Relaxed structures from a DFT study of these cases:
- an O vacancy with 2 N in place of 2 O beside it near the interface of amorphous SiO2 on amorphous InGaZnO4
- an O vacancy near the interface of amorphous SiO2 on amorphous InGaZnO4

They can include metastable forms and reference structures, such as a clean host or a free molecule. Learned potentials proposed many of the starting structures, and made any amorphous part.

A periodic cell (Ga20In20N2O147Si35Zn20, charge +3, net moment 1 μB), relaxed in HSE06:
244
Lattice="11 0 0 0 11 0 0 0 26.3236" pbc="T T T"
Si 9.319 10.099 0.03
O 7.625 10 0.142
O 4.693 10.33 0.124
O 9.807 0.549 0.379
O 6.754 1.919 0.545
Zn 8.884 2.134 0.471
Zn 0.453 5.831 0.475
O 1.545 7.51 0.493
O 4.658 3.754 0.639
Ga 6.264 0.163 0.712
O 2.124 2.521 0.709
O 2.036 10.44 0.799
In 5.398 5.819 0.924
O 9.561 6.053 0.979
O 6.683 7.455 1.086
O 10.003 9.061 1.099
In 8.654 7.616 1.846
Ga 0.879 8.807 1.812
Zn 2.991 3.896 1.937
O 9.091 3.266 2.03
O 1.057 4.783 2.121
In 1.842 1.046 2.154
O 6 10.846 2.483
Zn 4.532 9.477 2.591
O 4.283 5.463 2.673
Ga 10.688 3.671 2.773
O 2.65 8.53 2.772
O 10.902 7.601 3.076
O 0.657 10.323 3.12
Zn 7.81 2.499 3.156
O 3.435 0.001 3.326
O 0.453 2.1 3.324
O 5.979 2.894 3.274
O 3.127 2.586 3.427
O 8.109 8.601 3.592
Zn 0.763 5.999 3.724
Zn 3.618 7.067 3.658
Ga 5.497 4.569 3.804
Zn 7.384 10.362 3.791
O 6.953 5.685 3.852
In 4.96 1.261 4.016
O 8.475 0.965 4.135
Ga 2.179 9.876 4.075
O 5.062 8.322 4.187
O 10.302 4.631 4.384
In 10.556 0.679 4.573
Zn 6.772 7.483 4.723
In 9.869 8.253 4.767
O 2.326 6.238 4.855
Ga 2.436 2.243 5.104
In 8.383 5.026 5.25
O 6.178 10.985 5.261
O 1.599 0.622 5.417
O 4.715 4.652 5.479
O 7.249 3.351 5.738
O 2.494 9.097 5.656
O 10.052 10.018 5.729
O 8.498 7.014 5.809
O 4.088 1.861 5.915
Zn 5.004 9.429 5.865
O 1.78 3.643 6.147
O 0.093 7.125 6.117
In 7.856 1.336 6.223
O 10.037 1.982 6.189
Zn 10.813 3.77 6.155
Ga 3.038 5.019 6.16
Ga 1.832 7.566 6.374
Ga 5.618 3.626 6.777
O 6.089 8.042 6.875
O 9.388 4.863 7.248
In 1.948 10.582 7.217
O 2.97 6.451 7.325
O 6.071 1.898 7.518
Ga 9.898 6.713 7.48
O 4.112 10.199 7.476
Ga 4.468 1.012 7.616
Zn 9.845 10.009 7.653
O 7.821 10.717 7.776
O 3.944 4.02 7.927
O 6.413 4.961 7.914
Ga 7.376 8.853 7.893
Zn 5.181 6.651 8.001
O 1.489 8.718 8.114
Zn 10.435 1.823 8.157
O 9.107 8.245 8.209
O 0.256 0.095 8.385
O 2.775 1.383 8.431
O 8.538 2.248 8.352
Ga 7.984 4.038 8.48
Ga 2.447 3.198 8.62
O 0.614 3.352 8.775
O 0.247 6.257 8.846
Ga 6.992 1.169 9.098
In 2.132 7.115 9.297
O 5.114 0.563 9.562
N 4.198 7.351 9.568
O 6.719 8.847 9.631
In 4.647 9.464 9.568
Zn 5.111 4.174 9.745
Ga 10.779 4.713 9.703
O 6.683 3.084 9.81
O 8.91 4.86 9.911
Zn 0.873 9.68 9.869
O 3.27 3.343 10.414
In 3.227 1.165 10.644
O 2.84 10.107 10.615
O 7.699 0.563 10.739
O 10.161 10.137 10.685
In 8.223 9.481 10.864
O 6.089 5.651 11.016
O 1.276 8.072 11.078
Ga 7.907 5.676 11.289
Ga 4.793 6.919 11.302
O 9.792 2.422 11.369
O 0.557 4.923 11.393
Ga 10.465 0.745 11.489
In 7.755 2.54 11.45
O 1.244 1.236 11.567
O 8.872 7.184 11.716
Zn 2.491 4.371 11.933
O 4.86 8.668 12.028
In 0.055 6.894 12.223
N 3.305 6.136 12.296
In 2.77 9.085 12.535
Zn 10.352 3.839 12.623
O 8.152 4.341 12.587
O 6.003 2.555 12.656
O 3.707 0.996 12.765
O 7.608 9.486 12.871
O 2.545 6.941 13.021
O 9.968 0.063 13.258
Si 5.081 1.479 13.462
In 1.63 1.399 13.585
O 2.529 3.315 13.616
Zn 8.523 7.885 13.574
O 10.462 8.396 13.626
Ga 5.783 9.237 13.55
Zn 7.97 0.217 13.669
O 10.433 5.537 13.722
O 5.979 0.184 13.772
O 1.378 10.261 13.765
O 10.893 2.567 14.108
Si 10.801 9.9 14.064
In 6.931 3.716 14.208
O 8.222 2.025 14.335
O 6.611 7.699 14.343
O 4.106 9.315 14.489
O 4.768 2.493 14.764
Si 3.322 3.27 15.025
Si 9.616 2.482 15.085
Si 9.851 5.478 15.213
O 6.296 5.207 15.301
O 8.616 6.562 15.341
O 9.156 4.011 15.477
Si 6.948 6.642 15.527
O 3.394 4.759 15.625
O 10.324 10.046 15.606
O 2.478 2.138 15.905
Si 4.114 9.735 16.061
O 0.037 5.668 16.247
O 9.909 1.53 16.332
O 5.462 10.591 16.331
O 2.808 10.632 16.414
O 7.985 10.791 16.587
Si 9.59 10.977 16.705
O 6.56 7.237 16.96
O 4.208 8.485 17.055
Si 2.614 1.048 17.173
Si 6.582 0.143 17.339
Si 3.55 4.921 17.253
O 6.376 1.748 17.529
O 4.49 3.646 17.506
O 2.034 4.85 17.807
Si 0.53 5.464 17.765
Si 5.211 7.484 17.831
O 4.337 6.14 17.906
O 1.282 1.121 18.038
O 3.874 1.292 18.143
O 10.136 10.659 18.17
Si 5.073 2.377 18.273
O 0.521 6.958 18.366
O 10.511 4.475 18.526
O 6.496 10.483 18.795
Si 0.061 0.697 19.019
O 10.127 1.973 19.319
O 5.742 8.036 19.255
O 2.576 8.086 19.629
O 5.432 2.825 19.765
Si 10.315 3.497 19.806
Si 1.139 7.359 19.793
Si 5.858 9.527 19.928
O 4.331 9.895 20.322
O 0.598 10.998 20.347
O 3.136 3.94 20.457
O 1.363 5.993 20.606
O 0.166 8.389 20.558
O 0.649 3.5 20.7
O 9.037 3.977 20.678
Si 4.684 3.754 20.859
O 5.283 5.257 20.939
Si 3.334 8.765 20.899
Si 1.788 4.534 21.121
Si 0.674 9.725 21.338
O 6.694 9.681 21.281
O 4.083 7.588 21.718
O 2.208 9.486 21.803
Si 5.052 6.36 22.105
O 4.829 3.008 22.27
Si 8.764 3.92 22.273
O 6.506 6.954 22.412
O 7.451 3.044 22.586
O 10.774 9.96 22.628
O 1.97 4.679 22.707
O 6.029 0.798 22.831
O 8.931 8.049 22.793
Si 6.707 10.332 22.785
O 8.562 5.404 22.931
O 10.122 3.379 22.957
Si 6.064 2.376 23.094
O 8.279 10.595 23.091
Si 7.905 6.871 23.173
Si 9.425 9.501 23.35
O 4.405 5.574 23.388
Si 2.949 5.054 23.921
O 6.03 9.367 23.863
Si 10.553 3.464 24.517
O 5.792 2.733 24.646
O 2.37 6.34 24.734
O 0.728 2.393 24.791
O 2.989 3.704 24.827
O 7.637 6.912 24.784
O 9.701 9.437 24.931
O 2.949 0.923 25.126
O 10.866 4.958 25.101
O 2.831 9.095 25.075
O 9.111 3.208 25.259
Si 2.226 2.378 25.414
In 8.694 5.271 25.648
In 6.226 8.413 25.604
Si 2.759 7.585 25.7
Si 3.115 10.483 25.897
Si 5.959 3.2 26.174
O 4.308 7.294 26.195
O 6.86 4.563 26.319

A periodic cell (Ga20In20N2O147Si35Zn20, charge +2), relaxed in HSE06:
244
Lattice="11 0 0 0 11 0 0 0 26.3236" pbc="T T T"
O 6.855 4.57 0.002
Si 9.322 10.116 0.036
O 7.629 10.003 0.133
O 4.716 10.336 0.087
O 9.782 0.574 0.381
O 6.741 1.925 0.53
Zn 0.458 5.83 0.5
O 1.548 7.515 0.502
Zn 8.858 2.158 0.573
O 4.646 3.776 0.634
Ga 6.272 0.172 0.707
O 2.145 2.516 0.724
O 2.069 10.454 0.81
In 5.404 5.83 0.945
O 9.567 6.068 0.987
O 6.699 7.459 1.092
O 10.011 9.078 1.101
Ga 0.891 8.806 1.838
In 8.673 7.627 1.87
Zn 2.993 3.907 1.959
O 9.066 3.296 2.115
O 1.059 4.785 2.133
In 1.874 1.045 2.184
O 6.012 10.834 2.471
Zn 4.552 9.468 2.618
O 4.292 5.469 2.682
Ga 10.693 3.677 2.809
O 2.661 8.529 2.78
O 10.902 7.6 3.079
O 0.686 10.317 3.134
O 5.957 2.91 3.219
O 0.453 2.091 3.313
Zn 7.819 2.59 3.344
O 3.121 2.577 3.434
O 3.462 10.988 3.357
O 8.133 8.607 3.608
Zn 3.623 7.073 3.687
Ga 5.511 4.578 3.813
Zn 0.77 6.009 3.759
Zn 7.421 10.373 3.772
O 6.97 5.687 3.88
In 4.997 1.263 4.004
O 8.515 0.958 4.139
Ga 2.199 9.859 4.109
O 5.08 8.315 4.184
O 10.339 4.635 4.422
In 10.59 0.678 4.586
O 2.346 6.217 4.845
Zn 6.801 7.487 4.756
In 9.898 8.251 4.795
Ga 2.486 2.227 5.132
O 6.214 10.987 5.236
In 8.4 5.035 5.309
O 1.645 0.605 5.415
O 4.723 4.649 5.487
O 7.288 3.297 5.597
O 2.484 9.048 5.68
O 10.072 10.025 5.739
O 8.534 7.018 5.817
Zn 5.052 9.438 5.846
O 4.155 1.887 5.905
Ga 3.036 5.043 6.13
O 0.119 7.127 6.14
In 7.906 1.315 6.224
O 10.081 1.985 6.199
O 1.842 3.602 6.221
Zn 10.859 3.778 6.192
Ga 1.828 7.577 6.556
Ga 5.652 3.613 6.76
O 6.172 8.058 6.816
In 2.008 10.56 7.223
O 9.45 4.854 7.262
O 2.839 6.31 7.417
O 4.163 10.232 7.417
O 6.152 1.898 7.481
Ga 9.96 6.707 7.529
Ga 4.522 1.041 7.613
O 6.575 4.986 7.726
Zn 9.872 10.027 7.668
O 7.867 10.731 7.766
Ga 7.43 8.865 7.869
O 4.09 3.955 8.002
Zn 5.385 6.607 8.013
Zn 10.486 1.834 8.169
O 9.151 8.254 8.201
O 1.587 8.69 8.171
O 0.312 0.098 8.353
O 2.797 1.385 8.379
O 8.586 2.245 8.376
Ga 8.014 4.031 8.494
Ga 2.479 3.211 8.555
O 0.642 3.373 8.778
O 0.259 6.286 8.905
Ga 7.037 1.149 9.095
N 4.326 7.406 9.417
O 5.145 0.586 9.506
In 2.211 7.062 9.514
In 4.684 9.478 9.495
O 6.761 8.88 9.591
Ga 10.782 4.73 9.719
O 6.694 3.108 9.769
Zn 0.827 9.691 9.819
Zn 5.055 4.081 9.85
O 8.901 4.878 9.914
O 3.241 3.279 10.404
In 3.191 1.139 10.602
O 2.9 10.093 10.579
O 10.079 10.206 10.552
O 7.665 0.564 10.782
In 8.233 9.41 10.887
O 6.054 5.608 10.994
O 1.131 8.228 11.059
Ga 4.744 6.9 11.193
Ga 7.879 5.7 11.277
Ga 10.407 0.748 11.443
O 9.758 2.433 11.371
In 7.726 2.559 11.435
O 0.473 4.891 11.432
O 1.199 1.194 11.51
N 3.011 6.238 11.703
O 8.803 7.223 11.697
Zn 2.478 4.389 11.879
O 4.825 8.593 12.042
In 0.216 6.874 12.315
In 2.716 9.022 12.475
O 5.962 2.576 12.631
Zn 10.288 3.854 12.634
O 8.114 4.356 12.583
O 3.66 1.032 12.737
O 2.395 6.917 12.864
O 7.568 9.473 12.877
O 9.93 0.039 13.203
Si 5.04 1.49 13.43
In 1.593 1.408 13.515
Ga 5.751 9.201 13.534
Zn 7.919 0.235 13.569
O 2.483 3.349 13.588
Zn 8.514 7.865 13.562
O 10.439 8.389 13.635
O 5.928 0.188 13.728
O 10.374 5.552 13.748
O 1.353 10.271 13.741
Si 10.778 9.904 14.034
O 10.856 2.551 14.101
In 6.895 3.721 14.193
O 8.183 2.016 14.321
O 6.616 7.684 14.357
O 4.1 9.298 14.5
O 4.727 2.507 14.736
Si 3.282 3.288 14.991
Si 9.576 2.47 15.074
Si 9.816 5.465 15.24
O 6.286 5.197 15.326
O 8.602 6.555 15.416
O 9.117 3.995 15.479
Si 6.936 6.636 15.548
O 3.38 4.764 15.618
O 10.303 10.073 15.579
O 2.45 2.177 15.901
Si 4.107 9.759 16.052
O 9.864 1.539 16.34
O 0.022 5.614 16.263
O 5.45 10.626 16.316
O 2.801 10.665 16.394
O 7.972 10.771 16.625
Si 9.574 10.978 16.696
O 6.522 7.24 16.973
Si 2.602 1.08 17.15
O 4.194 8.542 17.091
Si 3.542 4.925 17.242
Si 6.566 0.151 17.34
O 6.379 1.758 17.534
O 4.528 3.692 17.516
O 2.031 4.811 17.811
Si 0.529 5.428 17.774
Si 5.177 7.505 17.837
O 4.276 6.177 17.894
O 1.278 1.14 18.032
O 3.861 1.332 18.121
O 10.148 10.652 18.152
Si 5.074 2.397 18.264
O 0.526 6.929 18.362
O 10.516 4.452 18.561
O 6.443 10.495 18.798
Si 0.067 0.684 19.007
O 10.128 1.948 19.346
O 5.714 8.037 19.27
O 2.568 8.063 19.644
O 5.423 2.817 19.769
Si 10.316 3.47 19.835
Si 1.129 7.337 19.792
Si 5.828 9.533 19.934
O 4.303 9.89 20.349
O 0.617 10.97 20.324
O 3.125 3.931 20.465
O 0.15 8.369 20.55
O 1.341 5.972 20.61
O 0.643 3.476 20.74
O 9.038 3.95 20.706
Si 4.674 3.744 20.862
O 5.273 5.247 20.945
Si 3.319 8.745 20.916
Si 1.781 4.522 21.137
Si 0.661 9.706 21.327
O 6.678 9.694 21.279
O 4.076 7.573 21.733
O 2.184 9.452 21.819
Si 5.052 6.348 22.115
O 4.817 2.994 22.27
Si 8.758 3.909 22.3
O 6.508 6.94 22.409
O 7.437 3.043 22.605
O 10.751 9.964 22.605
O 1.974 4.69 22.717
O 8.925 8.049 22.806
Si 6.696 10.329 22.79
O 6.016 0.793 22.86
O 8.565 5.403 22.937
O 10.101 3.36 23.004
Si 6.049 2.375 23.109
O 8.268 10.596 23.091
Si 7.902 6.867 23.184
O 4.412 5.563 23.401
Si 9.416 9.507 23.354
Si 2.951 5.056 23.936
O 6.032 9.342 23.855
O 5.769 2.755 24.65
Si 10.544 3.454 24.562
O 2.379 6.348 24.742
O 0.726 2.389 24.818
O 2.981 3.704 24.834
O 7.632 6.908 24.791
O 9.714 9.462 24.93
O 2.953 0.927 25.121
O 10.868 4.957 25.117
O 2.831 9.1 25.08
O 9.116 3.207 25.327
Si 2.229 2.377 25.432
In 6.225 8.424 25.62
In 8.692 5.277 25.672
Si 2.763 7.593 25.713
Si 3.129 10.491 25.898
Si 5.948 3.212 26.182
O 4.312 7.303 26.207

A periodic cell (Ga20In20N2O147Si35Zn20, charge +1, net moment 1 μB), relaxed in HSE06:
244
Lattice="11 0 0 0 11 0 0 0 26.3236" pbc="T T T"
O 4.754 10.323 0.036
Si 9.317 10.105 0.067
O 7.629 9.985 0.198
O 9.775 0.575 0.361
O 6.71 1.901 0.413
Zn 8.833 2.156 0.529
Zn 0.461 5.815 0.515
O 1.564 7.507 0.533
O 4.654 3.772 0.568
Ga 6.264 0.164 0.74
O 2.161 2.519 0.714
O 2.131 10.46 0.839
In 5.409 5.805 0.922
O 9.562 6.064 0.951
O 6.67 7.456 1.099
O 10.029 9.085 1.139
In 8.659 7.623 1.812
Ga 0.913 8.768 1.896
Zn 2.994 3.88 1.967
O 9.035 3.248 2.103
O 1.041 4.754 2.147
In 1.905 1.041 2.199
O 6.018 10.788 2.503
O 4.292 5.42 2.669
Zn 4.585 9.412 2.739
Ga 10.661 3.638 2.802
O 2.702 8.495 2.848
O 10.93 7.566 3.105
O 5.946 2.808 3.211
O 0.716 10.287 3.151
O 0.418 2.042 3.281
O 3.113 2.531 3.442
Zn 7.823 2.55 3.379
O 3.495 10.956 3.398
O 8.126 8.579 3.558
Zn 3.633 6.998 3.725
Ga 5.505 4.486 3.792
O 6.985 5.572 3.832
Zn 0.761 5.947 3.785
Zn 7.432 10.342 3.825
In 5.028 1.189 4.098
O 8.503 0.925 4.193
Ga 2.216 9.871 4.16
O 5.101 8.228 4.307
O 10.28 4.614 4.398
In 10.593 0.648 4.601
Zn 6.819 7.391 4.628
In 9.852 8.215 4.784
O 2.339 6.182 4.906
Ga 2.503 2.191 5.161
O 6.231 10.882 5.326
O 1.649 0.563 5.443
In 8.345 4.981 5.373
O 4.739 4.576 5.454
O 7.256 3.211 5.618
O 2.497 9.05 5.728
O 10.025 9.991 5.733
O 8.437 7.001 5.773
O 4.149 1.775 5.972
Zn 5.131 9.295 6.039
O 1.785 3.601 6.107
Zn 10.842 3.751 6.139
O 0.083 7.134 6.136
O 10.102 1.953 6.203
In 7.924 1.27 6.315
Ga 3.091 4.956 6.255
Ga 1.841 7.497 6.39
Ga 5.622 3.554 6.8
O 6.105 7.987 7.197
O 9.475 4.843 7.254
In 2.029 10.537 7.293
O 2.903 6.407 7.392
Ga 9.969 6.674 7.548
O 6.128 1.867 7.612
O 4.175 10.119 7.579
Ga 4.568 0.916 7.733
Zn 9.919 9.964 7.671
O 3.925 3.985 7.785
O 6.584 4.884 7.767
O 7.885 10.685 7.886
Ga 7.436 8.833 8.093
Zn 10.52 1.812 8.18
O 9.181 8.209 8.243
O 1.525 8.714 8.236
O 8.612 2.217 8.33
Zn 5.439 6.444 8.348
O 0.307 0.079 8.377
O 2.868 1.304 8.512
Ga 2.576 3.122 8.634
Ga 7.986 3.964 8.612
O 0.315 6.231 8.843
O 0.74 3.301 8.863
Ga 7.118 1.154 9.23
In 2.196 7.07 9.337
O 5.205 0.482 9.668
Ga 10.817 4.694 9.675
N 4.237 7.222 9.751
In 4.739 9.354 9.757
O 6.888 3.019 9.931
O 8.984 4.896 9.901
O 6.855 8.851 9.855
Zn 0.965 9.643 9.974
O 3.399 3.244 10.422
Zn 5.301 3.814 10.606
O 6.259 5.664 10.735
O 7.829 0.548 10.845
In 3.373 1.084 10.816
O 2.902 10.086 10.79
O 10.369 10.279 10.832
In 8.419 9.519 11.058
O 1.413 8.003 11.157
Ga 8.019 5.695 11.305
O 9.848 2.502 11.378
O 0.555 4.932 11.358
Ga 4.935 6.758 11.448
Ga 10.637 0.885 11.71
Zn 1.989 3.651 11.714
O 1.383 1.643 11.826
In 7.825 2.435 11.795
O 8.953 7.218 11.752
O 4.871 8.525 12.131
O 5.731 2.515 12.244
In 0.237 6.874 12.398
O 7.861 4.424 12.65
Zn 10.369 3.874 12.66
In 2.76 8.938 12.731
O 3.65 1.131 12.963
N 4.584 5.601 13.005
O 7.701 9.449 13.031
O 10.017 0.092 13.339
Si 5.143 1.54 13.466
O 2.453 4.154 13.492
O 2.214 6.893 13.454
O 5.98 0.152 13.573
Ga 5.825 9.212 13.6
O 10.3 5.529 13.695
Zn 8.608 7.829 13.653
O 10.521 8.43 13.658
O 1.43 10.295 13.779
Zn 7.963 0.167 13.912
In 6.112 4.202 13.927
Si 3.063 5.584 13.934
In 1.825 1.598 13.983
O 8.278 2.051 14.047
O 10.911 2.642 14.1
Si 10.874 9.932 14.111
O 6.605 7.675 14.435
O 4.103 9.249 14.524
O 5.236 2.517 14.709
Si 9.543 2.522 14.976
Si 9.815 5.45 15.232
O 8.693 6.646 15.408
O 9.169 4.007 15.525
O 3.451 5.656 15.5
O 6.451 5.246 15.585
Si 7.034 6.701 15.664
O 10.358 10.046 15.657
O 2.161 1.888 15.913
Si 4.1 9.666 16.106
O 9.805 1.547 16.229
O 0.075 5.708 16.171
O 5.421 10.59 16.26
O 7.924 10.813 16.441
O 2.78 10.446 16.577
Si 9.537 0.015 16.657
O 4.398 3.714 17.04
Si 3.62 5.108 17.023
O 6.726 7.359 17.095
O 4.311 8.419 17.084
Si 6.532 0.192 17.248
Si 2.497 0.952 17.154
O 6.319 1.782 17.412
O 2.126 4.958 17.645
Si 0.612 5.516 17.671
Si 4.966 2.525 17.948
Si 5.321 7.466 17.903
O 3.803 1.405 18.011
O 4.507 6.082 17.97
O 1.281 0.919 18.21
O 9.953 10.741 18.175
O 0.577 7.002 18.309
O 10.619 4.536 18.49
O 6.498 10.506 18.707
Si 10.94 0.699 19.05
O 10.099 2.059 19.27
O 5.772 8.064 19.341
O 5.343 3.105 19.413
O 2.609 8.108 19.612
Si 1.168 7.385 19.747
Si 10.352 3.567 19.757
Si 5.888 9.598 19.895
O 4.358 9.959 20.298
O 0.289 0.029 20.462
O 3.116 3.991 20.456
O 0.185 8.4 20.524
O 1.357 6.024 20.579
O 0.654 3.517 20.696
Si 4.698 3.849 20.677
O 9.106 4.094 20.664
O 5.246 5.363 20.869
Si 3.346 8.838 20.861
Si 1.775 4.57 21.111
O 6.733 9.787 21.244
Si 0.63 9.732 21.344
O 4.062 7.677 21.747
O 2.204 9.606 21.705
O 4.971 3.005 22.022
Si 5.012 6.413 22.073
Si 8.821 3.967 22.252
O 6.478 6.959 22.419
O 7.541 3.039 22.526
O 1.918 4.728 22.704
O 10.848 9.82 22.731
O 8.901 8.047 22.809
Si 6.772 10.374 22.77
O 6.087 0.833 22.869
Si 6.117 2.43 22.994
O 10.159 3.425 22.972
O 8.549 5.418 22.969
O 8.354 10.618 23.061
Si 7.866 6.883 23.193
O 4.364 5.581 23.332
Si 9.437 9.475 23.386
O 6.127 9.374 23.837
Si 2.922 5.07 23.904
O 5.784 2.882 24.517
Si 10.568 3.459 24.54
O 0.735 2.379 24.809
O 2.974 3.704 24.788
O 2.37 6.348 24.753
O 7.601 6.919 24.802
O 9.658 9.406 24.974
O 2.969 0.928 25.121
O 10.891 4.95 25.128
O 2.827 9.099 25.092
O 9.13 3.2 25.284
Si 2.24 2.38 25.42
In 8.7 5.273 25.62
In 6.205 8.453 25.619
Si 2.763 7.59 25.722
Si 3.154 10.492 25.9
Si 5.949 3.221 26.086
O 4.316 7.296 26.196
O 6.878 4.557 26.306

A periodic cell (Ga20In20N2O147Si35Zn20, charge +1, net moment 1 μB), relaxed in HSE06:
244
Lattice="11 0 0 0 11 0 0 0 26.3236" pbc="T T T"
O 4.74 10.327 0.04
Si 9.304 10.093 0.076
O 7.614 9.989 0.185
O 9.767 0.559 0.381
O 6.713 1.911 0.424
Zn 8.839 2.148 0.539
Zn 0.452 5.825 0.534
O 1.552 7.514 0.525
O 4.647 3.774 0.567
Ga 6.256 0.173 0.725
O 2.161 2.524 0.716
O 2.109 10.464 0.825
In 5.399 5.811 0.91
O 9.552 6.062 0.988
O 6.669 7.453 1.1
O 9.994 9.068 1.154
In 8.633 7.607 1.875
Ga 0.895 8.77 1.894
Zn 3.007 3.886 1.968
O 9.047 3.259 2.102
In 1.892 1.044 2.185
O 1.052 4.765 2.155
O 6.012 10.822 2.49
O 4.308 5.437 2.67
Zn 4.576 9.441 2.712
Ga 10.668 3.655 2.808
O 2.672 8.51 2.837
O 10.921 7.563 3.105
O 0.695 10.294 3.148
O 5.959 2.868 3.211
O 0.43 2.06 3.288
O 3.124 2.535 3.428
Zn 7.823 2.553 3.358
O 3.479 10.973 3.375
O 8.111 8.574 3.629
Zn 3.646 7.028 3.697
Ga 5.537 4.545 3.808
Zn 0.772 5.957 3.797
Zn 7.406 10.348 3.818
O 6.984 5.672 3.912
In 5 1.244 4.068
Ga 2.206 9.887 4.147
O 8.5 0.932 4.174
O 5.084 8.276 4.265
O 10.283 4.63 4.402
In 10.584 0.665 4.598
Zn 6.797 7.457 4.825
In 9.885 8.241 4.787
O 2.359 6.214 4.893
Ga 2.474 2.206 5.138
O 6.2 10.939 5.286
O 1.63 0.575 5.435
In 8.369 5.005 5.37
O 4.742 4.6 5.457
O 7.26 3.253 5.621
O 2.538 9.091 5.723
O 10.052 10.008 5.74
O 8.548 7.008 5.864
O 4.104 1.78 5.957
O 1.76 3.646 6.024
Zn 5.042 9.392 5.961
O 0.137 7.172 6.139
O 10.09 1.963 6.206
Zn 10.833 3.757 6.165
Ga 3.08 4.959 6.232
In 7.916 1.307 6.281
Ga 1.895 7.524 6.368
Ga 5.622 3.602 6.811
O 6.153 8.003 6.946
O 9.473 4.854 7.275
In 2.005 10.576 7.296
O 2.991 6.445 7.359
Ga 9.958 6.72 7.507
O 6.101 1.898 7.567
O 4.173 10.161 7.568
Ga 4.523 0.971 7.726
Zn 9.909 10.006 7.672
O 3.89 3.991 7.763
O 6.571 4.955 7.753
O 7.865 10.705 7.8
Ga 7.42 8.85 7.96
Zn 10.496 1.839 8.213
Zn 5.351 6.527 8.154
O 1.561 8.747 8.243
O 8.584 2.25 8.317
O 9.17 8.254 8.261
O 0.288 0.106 8.399
O 2.834 1.331 8.529
Ga 7.995 4.021 8.574
Ga 2.583 3.149 8.692
O 0.742 3.35 8.813
O 0.33 6.273 8.817
Ga 7.053 1.172 9.15
In 2.237 7.091 9.316
O 5.182 0.547 9.646
N 4.308 7.294 9.648
Ga 10.852 4.736 9.667
O 6.818 8.851 9.711
In 4.721 9.433 9.724
O 6.845 3.07 9.876
O 9.003 4.872 9.92
Zn 1.012 9.623 9.994
O 3.431 3.267 10.457
O 7.833 0.522 10.711
Zn 5.343 3.818 10.802
O 2.912 10.096 10.783
In 3.265 1.12 10.874
In 8.426 9.479 10.871
O 10.395 10.177 10.863
O 6.27 5.616 11.081
O 1.48 7.948 11.182
O 9.962 2.378 11.342
O 0.616 4.969 11.348
Ga 8.083 5.639 11.387
Ga 4.909 6.821 11.371
In 7.941 2.425 11.558
Zn 2.445 4.36 11.725
Ga 10.73 0.768 11.757
O 8.991 7.182 11.768
O 1.417 1.478 11.914
O 4.85 8.546 12.127
O 5.957 2.592 12.364
In 0.177 6.908 12.4
N 3.833 5.702 12.492
Zn 10.461 3.824 12.599
O 8.215 4.257 12.62
In 2.751 8.905 12.771
O 7.658 9.447 12.794
O 3.744 1.321 12.968
O 10.027 0.064 13.392
O 6.032 0.171 13.528
Si 5.245 1.591 13.491
O 2.047 6.911 13.639
Zn 8.578 7.942 13.625
Ga 5.819 9.28 13.552
Zn 8.023 0.129 13.707
O 2.254 4.103 13.695
O 10.361 5.491 13.707
O 10.46 8.416 13.72
O 1.443 10.176 13.792
In 1.932 1.942 13.952
Si 2.915 5.57 14.001
O 10.902 2.658 14.133
O 8.288 1.994 14.184
Si 10.908 9.9 14.164
In 6.92 3.713 14.303
O 4.126 9.3 14.511
O 6.761 8.062 14.65
O 5.399 2.448 14.819
O 6.289 5.486 14.904
Si 9.605 2.475 15.041
Si 9.803 5.432 15.198
O 8.655 6.58 15.37
O 9.051 3.986 15.479
O 3.492 5.653 15.501
Si 7.002 6.74 15.547
O 10.404 10.049 15.711
O 2.192 1.85 15.914
Si 4.16 9.682 16.099
O 0.017 5.604 16.2
O 9.872 1.554 16.321
O 5.452 10.645 16.261
O 7.973 10.819 16.516
O 2.839 10.411 16.646
Si 9.578 0.002 16.712
O 4.5 3.755 17.043
Si 3.603 5.082 17.024
O 4.447 8.398 17.009
O 6.675 6.976 17.098
Si 2.531 0.932 17.16
Si 6.566 0.207 17.266
O 6.374 1.805 17.446
O 2.1 4.841 17.592
Si 0.603 5.443 17.681
Si 5.321 7.383 17.894
O 3.831 1.432 18.005
Si 5.002 2.533 17.96
O 4.361 6.099 18.033
O 1.322 0.919 18.23
O 10.009 10.706 18.223
O 0.612 6.942 18.287
O 10.613 4.491 18.527
O 6.497 10.512 18.72
Si 10.992 0.677 19.082
O 10.123 2.019 19.314
O 5.831 8.036 19.289
O 5.362 3.098 19.433
O 2.62 8.079 19.595
Si 1.179 7.357 19.728
Si 10.36 3.527 19.799
Si 5.905 9.563 19.878
O 4.371 9.906 20.277
O 0.354 0.015 20.493
O 3.126 3.99 20.462
O 0.198 8.384 20.495
O 1.354 6.003 20.574
O 0.666 3.495 20.732
Si 4.705 3.83 20.695
O 9.104 4.057 20.686
O 5.279 5.332 20.891
Si 3.359 8.794 20.851
Si 1.784 4.56 21.122
O 6.736 9.748 21.238
Si 0.654 9.693 21.349
O 4.077 7.635 21.731
O 2.224 9.545 21.717
O 4.96 2.976 22.037
Si 5.033 6.387 22.087
Si 8.815 3.946 22.274
O 6.49 6.951 22.43
O 7.533 3.021 22.546
O 1.93 4.734 22.71
O 10.865 9.777 22.733
O 8.917 8.023 22.819
Si 6.781 10.348 22.759
O 6.095 0.808 22.863
Si 6.111 2.403 23.005
O 10.156 3.412 22.992
O 8.547 5.4 22.98
O 8.366 10.592 23.043
Si 7.876 6.867 23.205
O 4.381 5.567 23.35
Si 9.448 9.455 23.389
O 6.135 9.358 23.835
Si 2.931 5.071 23.913
O 5.772 2.852 24.527
Si 10.563 3.462 24.559
O 0.73 2.382 24.823
O 2.974 3.704 24.794
O 2.375 6.351 24.752
O 7.61 6.912 24.813
O 9.661 9.406 24.979
O 2.965 0.932 25.117
O 10.884 4.955 25.146
O 2.82 9.103 25.085
O 9.127 3.203 25.303
Si 2.238 2.382 25.424
In 6.215 8.449 25.62
In 8.7 5.276 25.652
Si 2.756 7.597 25.72
Si 3.142 10.495 25.895
Si 5.943 3.219 26.089
O 4.309 7.308 26.198
O 6.865 4.561 26.297
